Relaxed structures from a DFT study of Al on Si's site next to Al on Si's site in Si2N2O (Cmc21)

They can include metastable forms, forms that only their symmetry keeps from distorting, and reference structures, such as a clean host or a free molecule. Many lattices were held, and may come from another functional. Learned potentials proposed many of the starting structures, and made any amorphous part.

A supercell with the defect (2 Al, 64 N, 32 O and 62 Si atoms, charge -1, net moment 1 μB), relaxed in HSE06:
160
Lattice="4.4423 8.2515 -9.7118 -4.4423 -8.2515 -9.7118 -13.327 -2.7505 0" pbc="T T T"
N -1.957 -0.675 -18.669
Si -11.767 -3.573 -17
Si -10.452 -0.826 -17.003
Si -7.31 -0.841 -16.999
Si -1.585 -0.823 -16.997
O -13.339 -3.893 -16.756
O -8.884 -1.162 -16.753
N -11.394 -2.057 -16.264
N -6.387 -2.085 -16.242
N -2.5 -2.068 -16.24
N -6.923 0.656 -16.227
N -1.958 0.684 -16.242
Si -10.47 -4.682 -14.588
Si -7.322 -4.673 -14.568
Si -11.758 -1.916 -14.586
Si -6.015 -1.931 -14.57
Si -2.866 -1.919 -14.567
Si -10.438 0.83 -14.58
Si -7.299 0.817 -14.565
Si -1.574 0.833 -14.573
O -8.895 -4.347 -14.347
O -4.442 -1.614 -14.326
O -8.868 1.159 -14.327
O -0.004 1.175 -14.349
N -10.808 -6.212 -13.862
N -11.424 -3.448 -13.885
N -10.811 -0.677 -13.85
N -6.395 -3.435 -13.811
N -2.484 -3.42 -13.804
N -6.928 -0.688 -13.809
N -1.952 -0.671 -13.815
N -6.385 2.064 -13.804
N -2.499 2.073 -13.816
Si -10.472 -6.322 -12.172
Si -11.753 -3.574 -12.191
Si -10.464 -0.843 -12.165
Si -7.324 -6.326 -12.134
Si -6.015 -3.586 -12.139
Si -2.865 -3.575 -12.137
Si -7.309 -0.838 -12.138
Si -1.575 -0.822 -12.139
Si -6.021 1.919 -12.135
Si -2.874 1.924 -12.145
Si -1.565 4.663 -12.141
Si 1.588 4.661 -12.138
O -8.893 -6.656 -11.91
O -13.337 -3.895 -11.916
O -4.438 -3.897 -11.91
O -8.88 -1.139 -11.917
O -4.448 1.625 -11.901
O 0.01 4.346 -11.912
N -10.836 -4.819 -11.502
N -11.411 -2.062 -11.502
N -15.277 -7.572 -11.381
N -11.377 -7.582 -11.394
N -6.918 -4.83 -11.376
N -6.388 -2.08 -11.381
N -2.493 -2.072 -11.383
N -10.816 0.675 -11.383
N -6.915 0.663 -11.382
N -1.991 0.67 -11.382
N -6.412 3.422 -11.38
N -2.494 3.427 -11.383
N 1.947 6.178 -11.386
Al -10.374 -4.689 -9.76
Al -11.85 -1.791 -9.763
Si -16.203 -10.174 -9.711
Si -14.9 -7.422 -9.712
Si -11.744 -7.439 -9.71
Si -6.023 -7.42 -9.712
Si -7.269 -4.647 -9.693
Si -5.999 -1.92 -9.713
Si -2.872 -1.916 -9.716
Si -10.411 0.838 -9.706
Si -7.29 0.829 -9.714
Si -1.648 0.856 -9.702
Si -6.024 3.585 -9.713
Si -2.903 3.583 -9.716
Si -1.579 6.309 -9.714
Si 1.574 6.325 -9.712
O -13.329 -7.121 -9.48
O -4.447 -7.1 -9.483
O -4.436 -1.551 -9.489
O -8.843 1.231 -9.505
O -4.464 3.98 -9.507
O -0.004 6.631 -9.473
O -8.776 -4.234 -9.392
O -0.149 1.281 -9.408
N -11.404 -8.972 -8.965
N -15.278 -8.932 -8.96
N -6.925 -6.176 -8.951
N -6.276 -3.44 -8.959
N -2.503 -3.427 -8.959
N -6.952 -0.692 -8.959
N -1.966 -0.675 -8.953
N -6.343 2.06 -8.963
N -2.644 2.059 -8.962
N -6.963 4.815 -8.963
N -1.943 4.796 -8.959
N 1.971 4.83 -8.953
N -10.835 -6.249 -8.933
N -11.412 -3.401 -8.888
N -10.74 -0.629 -8.918
Si -10.467 -6.341 -7.292
Si -7.317 -6.317 -7.286
Si -5.977 -3.58 -7.279
Si -2.851 -3.573 -7.281
Si -10.434 -0.808 -7.273
Si -7.313 -0.841 -7.283
Si -1.586 -0.812 -7.29
Si -6.02 1.919 -7.281
Si -2.905 1.924 -7.274
Si -1.567 4.659 -7.288
Si 1.584 4.669 -7.286
Si -11.763 -3.572 -7.207
O -13.338 -3.899 -7.052
O 0.008 4.347 -7.05
O -8.885 -6.623 -7.013
O -4.412 -3.908 -6.995
O -8.871 -1.165 -6.978
O -4.462 1.593 -6.966
N -6.396 3.433 -6.553
N -15.24 -7.558 -6.545
N -10.848 -4.835 -6.501
N -6.919 -4.813 -6.53
N -11.359 -2.06 -6.5
N -6.364 -2.07 -6.533
N -2.489 -2.063 -6.526
N -10.824 0.691 -6.502
N -6.957 0.676 -6.547
N -1.957 0.689 -6.528
N -2.496 3.427 -6.527
Si -7.305 -4.672 -4.862
Si -6.007 -1.93 -4.857
Si -2.863 -1.926 -4.853
Si -7.31 0.812 -4.87
Si -1.579 0.834 -4.855
Si -10.451 -4.681 -4.842
Si -11.746 -1.914 -4.836
Si -10.452 0.834 -4.84
O -8.879 -4.349 -4.616
O -4.435 -1.61 -4.609
O -8.878 1.138 -4.598
O 0 1.142 -4.618
N -11.374 -3.43 -4.09
N -6.382 -3.437 -4.102
N -2.478 -3.432 -4.102
N -10.837 -0.671 -4.082
N -6.939 -0.695 -4.109
N -1.95 -0.676 -4.1
N -2.498 2.074 -4.097
Si -11.76 -3.579 -2.423
Si -10.453 -0.828 -2.417
Si -7.306 -0.833 -2.431
Si -1.583 -0.825 -2.427
O -13.335 -3.889 -2.19
O -8.882 -1.158 -2.19
N -11.378 -2.073 -1.668
N -6.387 -2.082 -1.677
N -1.959 0.678 -1.67
